* the gas-phase dissociation Hf(NH2)3 → Hf(NH2)2 + NH2: PBE0-D3(BJ)//ωB97X-D3(BJ) (remark: not checked against measurements; the spin-orbit correction may lower a closed shell slightly too much) bond strength (BDE, 0 K) 4.39 eV
* ordered Hf0.5Zr0.5O2 (Pc), carbon on the oxygen site, polar orthorhombic phase, Hf and Zr in alternate (001) planes, charge +1, spin 1/2, on the O site with 2 Hf and 2 Zr at a mean 2.19 Å, about C1 symmetry, nucleus: O with 2 Zr at 2.04 to 2.27 Å and 1 Hf at 2.08 Å, 2.57 Å from the atom with the most spin: r2SCAN on HSE06 geometries (remark: this charge is never the stable one) ¹⁷O quadrupole coupling constant 1.60 MHz, Voronoi spin population of the atom 0.042 electrons
* fragmentation Ta(HI)(NH)(a) → Ta(NH)(a) + HI(a) on (10-11)-oriented ε-TaN with nitrogen termination: rev-vdW-DF2 (remark: this method puts whole depositions too far uphill) reaction energy at infinite separation of the adsorbed species -0.24 eV
* reactant-side complex in the gas-phase protolytic ligand exchange TaF5 + CH3CH(CH3)OH → Ta(CH3CH(CH3)O)F4 + HF, singlet state: PBE0-D3(BJ)//ωB97X-D3(BJ) (remark: not checked against measurements) ΔH(298 K) relative to separated reactants -107.5 kJ/mol
* Rh(CH2CHCH2)(CO)2* → Rh(CH2CHCH2)(CO)* + CO* over the Si-terminated (011) facet of RhSi (MnP-type structure, b < a < c): harmonic transition-state theory on optB88-vdW//rev-vdW-DF2 (remark: the same calculation in rev-vdW-DF2 missed its lab check on barriers) lg(k_fwd/s⁻¹) at 200 °C 9.2, lg(k_fwd/s⁻¹) at 300 °C 10.0, lg(k_fwd/s⁻¹) at 400 °C 10.5, base-10 logarithm of the per-site reverse rate constant in s⁻¹ at 300 °C and unit coverages 6.0, log10 of the reactive sticking coefficient at 300 °C 0.0
* gaseous Si(CH2SiMe3)Cl3, name: trichloro(trimethylsilylmethyl)silane: ωB97M-V//ωB97X-D3(BJ) contribution of chlorine 3p atomic orbitals to the molecular orbital holding the excess electron in the relaxed anion 35 %, contribution of silicon 3p atomic orbitals to the molecular orbital holding the excess electron in the relaxed anion 30 %, contribution of silicon 3s atomic orbitals to the molecular orbital holding the excess electron in the relaxed anion 25 %, weight of the relaxed anion's excess-electron orbital outside the span of the occupied free-atom shells 5 %, root-mean-square orbital radius r_rms of the excess electron (relaxed anion) 2.1 angstrom
* clean α-Al2O3(0001), surface O atom (bonded to 5 Al; 2.2 Å below the adsorbate-free surface's top heavy atom; one of 2 alike) beside intact adsorbed MgCp2, 0.73 nm⁻² coverage: r2SCAN ΔSCF on r2SCAN+rVV10 geometries (remark: its lab check passed, but had no case like this; partly dissociated, with a bond stretched by over 18%) EB(O 1s) (adsorbate-free surface E_vac = 0, calibrated to one experimental line) 535.68 eV, oxygen 1s core-electron binding energy shift (ΔCEBE) from the same level in the substrate 0.34 eV, initial-state contribution to the O 1s core-level shift relative to the substrate peak 0.39 eV, final-state contribution to the O 1s core-level shift relative to the substrate peak -0.05 eV
* gas-phase reaction CH3CH2C(O)CHCHCCH → CH2C(O)CHCHCCH + CH3: r2SCAN+rVV10//PBE0-D3(BJ) (remark: not checked against measurements) ΔH_298K of reaction 316.5 kJ/mol
* wurtzite AlN with Sc on 4.17% of the cation sites, stress-free, one quasi-random Al46Sc2N48 cell, uniform polarization reversal through the layered hexagonal structure: HSE06 on r2SCAN+rVV10 geometries calculated band gap (at the transition state) 4.55 eV
* wurtzite-phase Ga0.67Sc0.33N (0001) layer between two grounded Ti (0001) contacts, 8 cation planes thick, ordered alloy with zigzag chains of the rarer cation, hcp Ti strained to fit the film, single domain, planes counted from the interface that the polarization points away from: r2SCAN+rVV10 (remark: not checked against measurements; an electrode reconstructed; an interface reacted) out-of-plane polar cation–anion displacement in cation layer 7 0.66 angstrom, out-of-plane polar cation–anion displacement in cation layer 8 -0.07 angstrom
* α-WB (I41/amd): rev-vdW-DF2 (remark: not checked against measurements) heat of formation -0.36 eV atom⁻¹; vs experiment: formation enthalpy -17 kcal/mol (298 K)
* bare Ta(110), C atom (in C2H3O; bonded to O and C, and to 3 Ta of the surface) of reacted acetic acid (split into C2H3O (on Ta) and OH (on Ta)), coverage 0.81 per nm²: r2SCAN ΔSCF on r2SCAN+rVV10 geometries (remark: other products may be lower) binding energy of the C 1s photoemission line (zero at the Fermi level, calibrated using one measured line) 284.63 eV
* amorphous indium gallium zinc oxide with an atomic ratio of In:Ga:Zn = 3:1:2, Zn atom (bonded to 4 O; 2.30 Å from the defect) at interstitial H (charge -1; as a hydroxyl; nearest metals Zn at 2.3 Å, Zn at 2.5 Å, In at 2.8 Å, In at 2.8 Å and Zn at 2.9 Å): HSE06 on r2SCAN geometries (remark: such values missed their lab check; a learned potential made the glass; it may ionize in a larger cell; metals trap two of the electrons, and in HSE06 such forms are almost never as stable as charge +1) C_Q (e²qQ/h) of ⁶⁷Zn 18.1 MHz
* Cu6BaAs2 (P4/mmm), r2SCAN-relaxed structure: r2SCAN+SOC + Boltzmann transport with a constant mean free path (remark: not checked against measurements) transverse orbital magnetoresistance Δρ/ρ at Bλ = 100 T nm (averaged over three axes) 1.2 %, transverse orbital magnetoresistance Δρ/ρ at Bλ = 1000 T nm (averaged over three axes) 31 %, orbital Δρ∥/ρ0 averaged over three axes at Bℓ = 100 T·nm 0.45 %, orbital Δρ∥/ρ0 averaged over three axes at Bℓ = 1000 T·nm 7.6 %
* gas-phase dissociative electron attachment e⁻ + HfCp2H2 → HfCp2H⁻ + H: PBE0-D3(BJ)//ωB97X-D3(BJ) (remark: not checked against measurements; a ground state's spin is unsure) thermochemical onset at 0 K 2.75 eV
* gaseous Mo(C4H6)(CO)4, name: (butadiene)tetracarbonylmolybdenum: ωB97M-V//ωB97X-D3(BJ) (remark: not checked against measurements) VIE 7.49 eV, EA_v 0.32 eV, AEA with rearrangement upon electron attachment 0.72 eV, vertical electron detachment energy of the rearranged anion 1.83 eV
* monoclinic hafnium dioxide, complex formed by zirconium on the hafnium site and carbon on the oxygen site, charge -2, on the O site with 4 Hf at 2.14 to 2.25 Å, atom: Zr with 6 O at 2.09 to 2.29 Å and 1 C at 2.10 Å, part of the defect: r2SCAN ΔSCF (remark: such values missed their lab check, which had only other elements) initial-state contribution to the Zr 3d core-level shift relative to substitutional Zr on the Hf site in charge state 0 -1.33 eV
* clean (100)-oriented TiN surface, reaction HfCl4 → HfCl3* + Cl* at a full inhibitor layer of trimethoxy(propyl)silane (bound by Si(nPr)(OMe)3 → SiC5H13O2* + CH3O*; 1.7 per nm²), 1.78 nm² of surface per supercell: optB88-vdW//r2SCAN+rVV10 (remark: not checked against measurements) reaction energy from the separated reactants to the adsorbed products -2.35 eV
* 12.5 cat.% Gd + 6.25 cat.% Ge co-doped tetragonal HfO2 (P42/nmc) with compensating O vacancies on 3.12% of O sites, stress-free, Hf26Gd4Ge2O62 SQS supercell, one configuration: DFT (LDA) (remark: the same calculation in r2SCAN+rVV10 missed its lab check; the tetragonal cell is distorted, and is tetragonal only on average) direction-averaged clamped-strain static permittivity 33.1, lowest eigenvalue of the clamped static dielectric tensor 25.4, intermediate principal static dielectric constant at constant strain 28.1, largest principal static dielectric constant at fixed strain 45.8
* methyl-terminated amorphous SiO2 with residual OH (2.8 Si-CH3 and 1.4 OH per nm²), a model of SiOCH, dicarbonyl(cyclopentadienyl)cobalt adsorbed on a full inhibitor layer of bis(dimethylamino)dimethylsilane (bound by SiMe2(NMe2)2 + H* → SiC4H12N* + C2H7N; 0.7 per nm²), 1.45 nm² of surface per supercell: r2SCAN+rVV10 (remark: one patch of a glass that a learned potential made; the slab may have a lower form) d(H_ads–O_surf), shortest 2.38 angstrom, precursor Co height above the top non-hydrogen atom of the undisturbed layer 0.1 angstrom, Bader charge of the adsorbate 0.00 e
* Hf substitutional at the Mo site of freestanding single-layer 2H-MoTe2: rev-vdW-DF2 (remark: a lower bound, as the guest's own compounds aren't counted; not checked against measurements) E_f(q = 0), Mo-rich, μ_Hf = μ(hcp Hf) -0.52 eV, E_f(q = 0), Te-rich, μ_Hf = μ(hcp Hf) -1.05 eV
* monoclinic gallia, complex formed by the hydrogen interstitial and a gallium monovacancy, charge -2, at a 4-fold site of Ga, 4-fold site of Ga and a 4-fold site of Ga, C1 symmetry, local vibrational mode: the highest of 2, mainly a stretch of O-H: DFT (r2SCAN) H→D isotope shift of the defect's harmonic vibrational frequency -984.9 cm⁻¹, ν(H)/ν(D) (harmonic, H → D at the defect) 1.374, ¹⁶O → ¹⁸O isotope shift of the harmonic frequency for an O atom 0.97 Å from the defect H atom -11.7 cm⁻¹
* amorphous WO3 (a proxy for native W oxide) versus amorphous SiO2 at OH surface densities of 4.1 and 4.1 nm⁻² respectively, initial uptake of tricarbonyl(trimethylenemethane)ruthenium after the inhibitor (dimethylamino)trimethylsilane (100 Pa; a layer with a one-molecule gap in each cell wherever it stays), gas-phase precursor at a pressure of 10 Pa: transition-state theory on optB88-vdW//r2SCAN+rVV10 (no better than guessing on published processes) (remark: r2SCAN+rVV10 missed its lab check on sticking probabilities; first steps on ideal surfaces, not a film's selectivity; one patch of a glass that a learned potential made; the limits are for a further step that takes 1 s or no time; the reference surface relaxed to a lower form; the slab has a lower form; this approach missed its lab check on selectivity; uptake on SiO2 is rough; uptake on oxidised W is rough) log₁₀ of uptake rate on oxidized W over SiO2 (lower limit, 250 °C) 2.4, upper bound on log10(rox-W/r_SiO2) at 250 °C 4.5
* W_1 on monolayer MoSe2: r2SCAN+rVV10 (remark: this method missed its lab check on metal adatoms; the adatom is metastable, as it's lower once it enters or rearranges the surface) adatom binding energy relative to the free atom (negative = bound) -1.577 eV